{"formula": "gaseous Si(iPr)3", "case": "name: triisopropylsilicon", "xc": "r2SCAN-D4//ωB97X-D3(BJ)", "remark": "this method's mean absolute error is over its lab check's limit", "AEA [eV]": 0.91}
{"formula": "gaseous CrMe", "case": "name: methylchromium", "xc": "ωB97M-V//ωB97X-D3(BJ)", "Cr 4s character of the added electron's orbital in the geometry-optimised anion [%]": 76, "proportion of the additional electron's orbital in the relaxed negative ion not described by the free atoms' occupied shells [%]": 16, "rms radius of the anion orbital holding the extra electron after geometry relaxation [angstrom]": 3.0}
{"formula": "lone Cl adatom on the bare (001) facet of tetragonal W2N (isotypic with β-Mo2N)", "xc": "rev-vdW-DF2", "remark": "the surface is metastable, as it has a lower form", "adatom–W bond length (shortest) at the lowest-barrier diffusion transition state [angstrom]": 2.43, "height h at the TS of the most favorable hop, above the top atom of the clean surface [angstrom]": 1.97, "Bader charge at the saddle point for the most favorable hop [e]": -0.61, "absolute value of the Hirshfeld-projected spin moment on the adatom, easiest-hop TS [μ_B]": 0.00}
{"formula": "α-quartz silica", "sg": "P3221", "case": "Te dopant on an O site (Te_O), M_tot = 1 μ_B at q = +1, M_tot = 0 μ_B at q = 0", "xc": "HISS", "remark": "such values missed their lab check", "Eem^vert (e⁻ capture, initial q = +1) [eV]": 4.48, "vertical photoionisation energy for electron release from charge state 0 [eV]": 6.43, "Eem^vert (h⁺ capture, initial q = 0) [eV]": 2.55, "vertical photoionisation energy for hole release from charge state +1 [eV]": 4.50}
{"formula": "copper (Cu)", "sg": "Fm-3m", "case": "I in an interstitial position (I_i), most stable site, I takes a site of Cu and pushes that atom out, I next to 13 Cu, host Cu displaced off the lattice sites", "xc": "r2SCAN", "QTAIM atomic charge q(I) [e]": -0.13, "V_Bader(I) [Å3]": 20.0}
{"formula": "rutile TiO2 with 2 Y_Ti and 1 V_O per 8-f.u. cell", "case": "most stable configuration found, (110)-oriented film coherently strained on IrO2, Cm symmetry", "xc": "r2SCAN+rVV10", "remark": "not checked against measurements; the rutile cell is partly reconstructed; for one orientation of the dopants", "energy of the strained cell relative to the stress-free cell [meV per formula unit]": 76.7, "avg. in-plane stress (tensile +, compressive −) [GPa]": -2.7, "imposed in-plane lattice strain via the basal cell edge (+ = tensile) [%]": -5.57, "εin-plane imposed through lattice constant c (tensile strain positive) [%]": 0.77}
{"formula": "one Cs atom on a free-standing pristine PtSe2 monolayer with the octahedral 1T structure", "case": "adsorption minimum, periodically repeated 48-atom sheet", "xc": "HSE06+rVV10 on r2SCAN+rVV10 geometries", "remark": "the spin state depends on the k-mesh", "highest occupied eigenvalue aligned to the electrostatic vacuum potential on the atom's side [eV]": -3.30, "ε_LUMO relative to E_vac on the atom's side [eV]": -2.76}
{"formula": "gaseous NbF", "case": "name: niobium monofluoride", "xc": "r2SCAN-D4//ωB97X-D3(BJ)", "remark": "not checked against measurements; a ground state's spin is unsure", "AEA [eV]": 0.69, "VDE of the anion [eV]": 0.72}
{"formula": "Al2O3 on (0001) 4H-SiC", "case": "C dangling bond (backed by three Si) (charge 0; spin moment 1 μB; 1.1 Å into the 4H-SiC from the interface at the C face (000-1) of 4H-SiC; nearest its centre are C at 0.0 Å, Si at 1.8 Å and Si at 1.8 Å) in a stack", "xc": "PBEsol on HSE06 geometries", "remark": "atoms' shifts narrowly missed their lab check; one small model of the interface", "defect-induced ΔEB(C 1s) (initial state, averaged over 4 atoms 3.1 Å from the defect center) [eV]": -0.01, "defect-induced Al 2p core-level binding-energy shift without final-state effects, for an individual atom 3.1 Å from the defect centre [eV]": -0.07, "defect-induced ΔEB(O 1s) (initial state, averaged over 2 atoms 3.2 Å from the defect center) [eV]": -0.04, "defect-induced Si 2p core-level binding-energy shift without final-state effects, for an individual atom 3.4 Å from the defect centre [eV]": 0.01}
{"formula": "missing oxygen atom in amorphous In-Ga-Zn oxide with In, Ga and Zn in the atomic ratio 4:2:3", "case": "Fermi level at the conduction band edge, relative to ½O2", "xc": "r2SCAN", "remark": "a learned potential made the glass; not checked against measurements", "std. dev. of formation energy over sites, q = +2 [eV]": 0.67}
{"formula": "amorphous HfO2 surface bearing 6.7 OH groups per nm²", "case": "reaction [C2H5O]* + MoCl5 → Cl* + [C2H5O]MoCl4 at a full inhibitor layer of ethanol (bound by EtOH + OH* → C2H5O* + H2O; 5.9 per nm²), cell footprint 1.19 nm², gas pressure set to 10 Pa", "xc": "transition-state theory on rev-vdW-DF2//r2SCAN+rVV10", "remark": "not checked against measurements; an unconfirmed saddle; one patch of a glass that a learned potential made; with estimated vibrations", "log10 of the site-normalized net reaction rate in s⁻¹ at 250 °C, with competing channels neglected": -8.4, "log10 of the site-normalized net reaction rate in s⁻¹ at 400 °C, with competing channels neglected": -7.0, "log10 of the site-normalized net reaction rate in s⁻¹ at 550 °C, with competing channels neglected": -6.0}
{"formula": "SiF3N(CH3)2* decomposition to N(CH3)2* + SiF3* on an Si-terminated MnP-type RhSi(011) slab with axes labelled so that b < a < c", "xc": "r2SCAN+rVV10//rev-vdW-DF2", "remark": "the same calculation in rev-vdW-DF2 missed its lab check", "ETS − EIS, with the adsorbed reactant as initial state [eV]": 0.20, "energy of the activated complex relative to the reactant in the gas phase [eV]": -0.90}
{"formula": "SiH3OC(CH3)(CHC(CH3)(O)) adsorbed on Ir(111)", "xc": "rev-vdW-DF2", "remark": "a lower, chelated state may have been missed", "ΔZPE of adsorption [eV]": -0.02, "q_Bader(ads) [e]": -0.16, "ΔWF on adsorption, 1.03 nm² per adsorbate [eV]": -1.73, "highest harmonic vibrational frequency of the adsorbate [cm-1]": 3058}
{"formula": "zinc-blende InP", "sg": "F-43m", "case": "vacancy of In, charge -2, spin 1/2, about C3v symmetry", "xc": "DD-PBE0 on HSE06 geometries", "total spin population on the In atoms [electrons]": 0.05, "total spin population on the P atoms [electrons]": 0.95}
{"formula": "dissociative electron ionisation of an isolated MoSCl molecule into MoS⁺, atomic chlorine and 2 outgoing electrons", "xc": "CCSD(T)//ωB97X-D3(BJ)", "remark": "not checked against measurements; some of this molecule's thresholds have a large triples correction; spin-contaminated", "thermochemical threshold at 0 K [eV]": 11.76}
{"formula": "SiH4 adsorbed on TiN(111), with a full layer of O in the places of the next N", "case": "coverage 1.08 per nm², intact", "xc": "rev-vdW-DF2", "remark": "not checked against measurements; an idealized termination", "adsorption energy, negative when adsorption is favourable [eV]": -0.19}
{"formula": "F/NH-terminated amorphous Si3N4 (4.3 F nm⁻², 4.3 NH nm⁻²)", "case": "reaction N-H* + HfCp(NMe2)3 → N-Hf(C5H5)(NMe2)2* + HNMe2 (HfCp(NMe2)3 = (cyclopentadienyl)tris(dimethylamido)hafnium), A = 1.16 nm² per cell", "xc": "r2SCAN+rVV10", "remark": "not checked against measurements; its edge-sharing tetrahedra may be unusually reactive; one patch of a glass that a learned potential made; other bonds change too; the slab has a lower form", "ΔEr for forming the adsorbed products from the non-interacting reactants [eV]": -1.54, "reaction energy to the fully separated products, referenced to the separated reactants [eV]": -0.62, "energy required to desorb the gaseous product [eV]": 0.91}
{"formula": "CH* → C* + H* on I-precovered Rh(111) (6.0 I atoms/nm²)", "case": "in-plane cell area 1.01 nm²", "xc": "harmonic transition-state theory on r2SCAN+rVV10//rev-vdW-DF2", "remark": "the same calculation in rev-vdW-DF2 missed its lab check on clean surfaces' barriers; the slab's lower magnetic state isn't used", "log10 k_fwd (s⁻¹) at 200 °C": -0.1, "log10 k_fwd (s⁻¹) at 300 °C": 2.3, "log10 k_fwd (s⁻¹) at 400 °C": 3.9, "log10(k_rev/s⁻¹) at 300 °C, per site at unit coverages": 6.9}
{"formula": "Re(0001) + 8.6 O nm⁻² (terrace)", "case": "etch step *ReO2 + *O → ReO3(g) (the Re is an adatom, and takes O from the terrace), surface area of 1.05 nm² per cell", "xc": "r2SCAN+rVV10", "TS Bader partial charge on the reacting O atom [e]": -1.04}
{"formula": "β-gallium(III) oxide", "case": "Ni dopant on a Ga site (Ni_Ga), charge -1, spin 1, on the Ga site with 6 O at a mean 2.00 Å, about Cs symmetry, nucleus: O with 3 Ga at 1.84 to 2.03 Å and 1 Ni at 2.13 Å, 2.13 Å from the atom with the most spin, mean of 2 alike", "xc": "r2SCAN on HSE06 geometries", "remark": "in a test radical the isotropic part was over 25% off the all-electron value", "isotropic hyperfine parameter a for ¹⁷O [MHz]": -21.1, "anisotropic ¹⁷O hyperfine coupling constant b (A∥ = a + 2b) [MHz]": -4.41}
{"formula": "bare Co(0001)", "case": "reaction [C5H14NSi]* + HfCl4 → Cl* + [C5H14NSi]HfCl3* at a full inhibitor layer of (dimethylamino)trimethylsilane (bound by SiMe3(NMe2) → SiC5H14N* + ½ H2; 2.0 per nm²), 1.47 nm² cell", "xc": "r2SCAN+rVV10", "dTS(Hf–N), reacting atoms [angstrom]": 2.28, "dTS(Hf–Cl), reacting atoms [angstrom]": 3.14, "dTS(Cl–Co), reacting atoms [angstrom]": 2.36}
{"formula": "(benzene)(1,3-cyclohexadiene)ruthenium adsorbed on bare θ-TaN(0001), ending in Ta", "case": "coverage 1.12 × 10¹⁴ cm⁻², molecular state", "xc": "vdW-DF2", "remark": "partly dissociated, with a bond stretched by over 18%; the surface is metastable, as it has a lower form", "shortest interfacial Ru-Ta bond, adsorbate Ru to substrate Ta [angstrom]": 2.70}
{"formula": "gaseous FeMe2⁻", "case": "quartet, anion of: dimethyliron", "xc": "ωB97X-D3(BJ)", "zero-point vibrational energy (ZPVE) [eV]": 1.803}
{"formula": "tetragonal (P42/nmc) Hf0.5Zr0.5O2 with Ca on 3.12% of the cation sites and compensating vacancies on 1.56% of the O sites", "case": "stress-free, one quasi-random Zr16Hf15CaO63 cell", "xc": "HSE06", "remark": "not checked against measurements", "shortest lattice parameter of the pseudocubic cell [angstrom]": 5.078, "intermediate pseudocubic lattice constant [angstrom]": 5.079, "maximum pseudocubic lattice parameter [angstrom]": 5.185}
{"formula": "amorphous form of InGaZnO4", "case": "Ga atom (bonded to 4 O; 3.65 Å from the defect) at an O vacancy holding one H (charge +1; as H on metal; the missing O was bonded to 1 In, 1 Ga and 2 Zn; nearest metals Ga at 1.9 Å, In at 2.3 Å, Zn at 2.6 Å, Zn at 3.1 Å and In at 3.6 Å)", "xc": "r2SCAN", "remark": "such values missed their lab check; a learned potential made the glass; includes a lasting rearrangement of the glass", "C_Q (e²qQ/h) of ⁷¹Ga [MHz]": 13.5, "asymmetry parameter η of the electric field gradient tensor": 0.30}
{"formula": "product complex (PC) for the ligand exchange ZrCl4(g) + Al(C2H5)3(g) → Zr(C2H5)Cl3(g) + Al(C2H5)2Cl(g)", "case": "2S+1 = 1", "xc": "r2SCAN-D4//ωB97X-D3(BJ)", "remark": "not checked against measurements", "H(298 K) − ΣH(free reactants, 298 K) [kJ/mol]": -86.0}
{"formula": "gaseous NbO2⁻", "case": "singlet, anion of: niobium dioxide", "xc": "B2GP-PLYP-D3(BJ)//ωB97X-D3(BJ)", "relative electronic energy of the triplet (singlet = 0) [eV]": 0.25}
{"formula": "gaseous hfac", "case": "name: the neutral radical of the hexafluoroacetylacetonato ligand", "xc": "ωB97X-D3(BJ)", "Hirshfeld spin population on each O atom": 0.23, "lowest Hirshfeld spin population on one C atom that bears no H": -0.01, "highest Hirshfeld spin population on one C atom that bears no H": 0.00, "integrated spin density on the CH fragment (Hirshfeld partitioning)": 0.57, "Hirshfeld spin population on each F atom": 0.00}
{"formula": "α-phase Al2O3(0001) surface after hydroxylation, with an areal density of bridging OH of 15.3 nm⁻²", "case": "reaction O-H* + O-SiMe2(NMe2)* → (O)2SiMe2* + HNMe2 (later ligand exchange; following O-H* + SiMe2(NMe2)2 → O-SiMe2(NMe2)* + HNMe2; the grafted Si is bonded to one O of the surface), A = 1.37 nm² per surface cell", "xc": "r2SCAN+rVV10", "change in activation barrier due to zero-point energy [eV]": -0.04, "ZPE(separated products) − ZPE(initial state) [eV]": 0.01}
{"formula": "bare GaN(10-10)", "case": "ordered monolayer of the thiol C12H26S (R-SH → RS* + H*, R = dodecyl, H* on a surface anion), 4.06 molecules per nm², 2 per cell", "xc": "r2SCAN+rVV10 on rev-vdW-DF2 geometries", "remark": "this kind of calculation missed its lab check; such changes were mostly too negative", "work function change upon coating (vacuum level shift, no band bending) [eV]": -0.81}
{"formula": "P42/nmc tetragonal Hf0.5Zr0.5O2 containing 6.25% silicon on the metal sites", "case": "in-plane cell vectors of the polar phase's (111) plane scaled by +1% biaxial strain, own orientation of lowest energy, one special quasi-random Hf15Zr15Si2O64 cell", "xc": "LDA", "remark": "not checked against measurements; the tetragonal cell is distorted, and is tetragonal only on average", "mean electronic dielectric constant": 5.20}
{"formula": "the gas-phase dissociative electron attachment e⁻ + TeI2 → TeI⁻ + I", "xc": "B2GP-PLYP-D3(BJ)//ωB97X-D3(BJ)", "remark": "not checked against measurements", "thermochemical threshold at 0 K [eV]": -0.78}